clean (110) surface of tungsten, reaction Mo(CO)6 → Mo(CO)5* + CO* at a full inhibitor layer of 1,3-dimethylimidazol-2-ylidene (bound by IMe → C5H7N2* + ½ H2; 3.4 per nm²), 1.48 nm² cell, gas at 10 Pa by transition-state theory on optB88-vdW//r2SCAN+rVV10 (remark: not checked against measurements; from a constrained structure, not a true saddle; other bonds change too; the top may be a constrained point on the way into the layer; with estimated vibrations) => common logarithm of the net per-site reaction rate in s⁻¹ at 150 °C, competition from other reactions ignored 4.1, common logarithm of the net per-site reaction rate in s⁻¹ at 250 °C, competition from other reactions ignored 3.5, common logarithm of the net per-site reaction rate in s⁻¹ at 350 °C, competition from other reactions ignored 3.0
amorphous Si3N4 surface with 4.3 NH2 nm⁻² and 4.3 NH nm⁻², reaction [C7H5O2]* + HfCl4 → Cl* + [C7H5O2]HfCl3 at a full inhibitor layer of benzoic acid (bound by PhCOOH + NH2* → C7H5O2* + NH3; 4.3 per nm²), 1.16 nm² cell, gas at 10 Pa by transition-state theory on HSE06-D3(BJ)//r2SCAN+rVV10 (remark: not checked against measurements; a higher saddle may lie on the way; its edge-sharing tetrahedra may be unusually reactive; one patch of a glass that a learned potential made; the slab has a lower form; with estimated vibrations) => common logarithm of the net per-site reaction rate in s⁻¹ at 150 °C, competition from other reactions ignored -28.9, common logarithm of the net per-site reaction rate in s⁻¹ at 250 °C, competition from other reactions ignored -23.7, common logarithm of the net per-site reaction rate in s⁻¹ at 350 °C, competition from other reactions ignored -20.2
amorphous SiO2 surface bearing 4.1 OH groups per nm², reaction O-H* + Hf(OiPr)4 → O-Hf(OiPr)3* + iPrOH (Hf(OiPr)4 = tetraisopropoxohafnium) at a full inhibitor layer of bis(dimethylamino)dimethylsilane (bound by SiMe2(NMe2)2 + H* → SiC4H12N* + C2H7N; 2.1 per nm²), less one molecule per cell,, 1.45 nm² cell, gas at 10 Pa by transition-state theory on ωB97M-V//r2SCAN+rVV10 (remark: not checked against measurements; an unconfirmed saddle; crowded by its periodic images; one patch of a glass that a learned potential made; the reference layer relaxed to a lower form; the separated products may be too high; the slab has a lower form; with estimated vibrations) => common logarithm of the net per-site reaction rate in s⁻¹ at 150 °C, competition from other reactions ignored 4.1, common logarithm of the net per-site reaction rate in s⁻¹ at 250 °C, competition from other reactions ignored 4.1, common logarithm of the net per-site reaction rate in s⁻¹ at 350 °C, competition from other reactions ignored 3.9
amorphous Al2O3 surface bearing 7.2 OH groups per nm², reaction butanal → butanal* (bound by its C and its O), 1.11 nm² cell, gas at 10 Pa by transition-state theory on r2SCAN+rVV10 (remark: this method missed its lab check on sticking probabilities; includes a surface proton's move; one patch of a glass that a learned potential made; the product can fall back, so it assumes a further step that takes 1 s; the product is barely a minimum; the slab has a lower form; with estimated vibrations) => common logarithm of the net per-site reaction rate in s⁻¹ at 150 °C, competition from other reactions ignored -9.0, common logarithm of the net per-site reaction rate in s⁻¹ at 250 °C, competition from other reactions ignored -10.0, common logarithm of the net per-site reaction rate in s⁻¹ at 350 °C, competition from other reactions ignored -10.8, common logarithm of the net per-site reaction rate in s⁻¹ at 450 °C, competition from other reactions ignored -11.4
amorphous TiO2 with 4.1 OH per nm², reaction Ru(tmm)(CO)3 → Ru(tmm)(CO)2* + CO (Ru(tmm)(CO)3 = tricarbonyl(trimethylenemethane)ruthenium) at a full inhibitor layer of bis(dimethylamino)dimethylsilane (bound by SiMe2(NMe2)2 + H* → SiC4H12N* + C2H7N; 2.0 per nm²), 1.46 nm² cell, gas at 10 Pa by transition-state theory on rev-vdW-DF2//r2SCAN+rVV10 (remark: not checked against measurements; one patch of a glass that a learned potential made; with estimated vibrations) => common logarithm of the net per-site reaction rate in s⁻¹ at 150 °C, competition from other reactions ignored -19.4, common logarithm of the net per-site reaction rate in s⁻¹ at 250 °C, competition from other reactions ignored -15.9, common logarithm of the net per-site reaction rate in s⁻¹ at 350 °C, competition from other reactions ignored -13.4
amorphous HfO2 surface bearing 6.7 OH groups per nm², reaction HfCl4 → HfCl3* + Cl* at a full inhibitor layer of benzenethiol (bound by PhSH + OH* → C6H5S* + H2O; 4.2 per nm²), less one molecule per cell,, 1.19 nm² cell, gas at 10 Pa by transition-state theory on HSE06-D3(BJ)//r2SCAN+rVV10 (remark: not checked against measurements; one patch of a glass that a learned potential made; the product can fall back, so it assumes a further step that takes 1 s; the top may be a constrained point on the way into the layer; with estimated vibrations) => common logarithm of the net per-site reaction rate in s⁻¹ at 150 °C, competition from other reactions ignored -8.8, common logarithm of the net per-site reaction rate in s⁻¹ at 250 °C, competition from other reactions ignored -7.3, common logarithm of the net per-site reaction rate in s⁻¹ at 350 °C, competition from other reactions ignored -8.1
clean (0001) surface of ruthenium, reaction HfCl4 → HfCl3* + Cl* at a full inhibitor layer of pivalic acid (bound by tBuCOOH → C5H9O2* + ½ H2; 3.8 per nm²), less one molecule per cell,, 1.57 nm² cell, gas at 10 Pa by transition-state theory on rev-vdW-DF2//r2SCAN+rVV10 (remark: not checked against measurements; from a constrained structure, not a true saddle; the inhibitors move aside, over an unknown barrier; the rate leaves out the wait in a deeper state, so may be far too fast; the top may be a constrained point on the way into the layer; with estimated vibrations) => common logarithm of the net per-site reaction rate in s⁻¹ at 150 °C, competition from other reactions ignored -4.4, common logarithm of the net per-site reaction rate in s⁻¹ at 250 °C, competition from other reactions ignored -3.5, common logarithm of the net per-site reaction rate in s⁻¹ at 350 °C, competition from other reactions ignored -2.9
TiN(100) (clean surface), reaction [C4H9S]* + MoOF4 → F* + [C4H9S]MoOF3* at a full inhibitor layer of butanethiol (bound by BuSH → C4H9S* + ½ H2; 5.6 per nm²), less one molecule per cell,, 1.78 nm² cell, gas at 10 Pa by transition-state theory on rev-vdW-DF2//r2SCAN+rVV10 (remark: not checked against measurements; from a constrained structure, not a true saddle; in the adsorbed product the ligand only bridges to the surface; the adsorbed precursor is ionized, so this holds only at about one per cell; the product can fall back, so it assumes a further step that takes 1 s; the rate leaves out the wait in a deeper state, so may be far too fast; the reference layer relaxed to a lower form; the top may be a constrained point on the way into the layer; with estimated vibrations) => common logarithm of the net per-site reaction rate in s⁻¹ at 250 °C, competition from other reactions ignored -2.5, common logarithm of the net per-site reaction rate in s⁻¹ at 400 °C, competition from other reactions ignored -5.1, common logarithm of the net per-site reaction rate in s⁻¹ at 550 °C, competition from other reactions ignored -6.7